harmonic transition-state theory on rev-vdW-DF2 gives CH3C(C)C(CH)(CH3)O(a) → CH3C(C)C(C)(CH3)O(a) + H(a) on the Ru(0001) facet (remark: this method missed its lab check on barriers) a 200 °C forward rate constant, log10(k/s⁻¹) of 11.3, a 300 °C forward rate constant, log10(k/s⁻¹) of 11.7, a 400 °C forward rate constant, log10(k/s⁻¹) of 11.9 and a log10 of the reverse rate constant in s⁻¹ at 300 °C, per site at unit coverages of 7.5.
harmonic transition-state theory on r2SCAN+rVV10//rev-vdW-DF2 predicts that Rh(CH2CHCHCH2)(a) → Rh(CH2CHCHCH)(a) + H(a) on the Rh(111) facet (remark: the same calculation in rev-vdW-DF2 missed its lab check on barriers; the slab's lower magnetic state isn't used) has a 200 °C forward rate constant, log10(k/s⁻¹) of 10.0, a 300 °C forward rate constant, log10(k/s⁻¹) of 10.5, a 400 °C forward rate constant, log10(k/s⁻¹) of 10.8 and a log10 of the reverse rate constant in s⁻¹ at 300 °C, per site at unit coverages of 7.4.
harmonic transition-state theory on r2SCAN+rVV10//rev-vdW-DF2 gives BH2I(a) → BHI(a) + H(a) on the Mo(321) facet (remark: the same calculation in rev-vdW-DF2 missed its lab check on barriers) a 200 °C forward rate constant, log10(k/s⁻¹) of 7.0, a 300 °C forward rate constant, log10(k/s⁻¹) of 8.1, a 400 °C forward rate constant, log10(k/s⁻¹) of 8.9, a log10 of the reverse rate constant in s⁻¹ at 300 °C, per site at unit coverages of 8.1 and a log10 of the reactive sticking coefficient at 300 °C of 0.0.
harmonic transition-state theory on optB88-vdW//rev-vdW-DF2 predicts that CH2CHCHCH2O(a) → CH2CHCHCH2(a) + O(a) on the Ir(211) facet (remark: the same calculation in rev-vdW-DF2 missed its lab check on barriers) has a 200 °C forward rate constant, log10(k/s⁻¹) of 2.0, a 300 °C forward rate constant, log10(k/s⁻¹) of 4.1, a 400 °C forward rate constant, log10(k/s⁻¹) of 5.6 and a log10 of the reverse rate constant in s⁻¹ at 300 °C, per site at unit coverages of -3.6.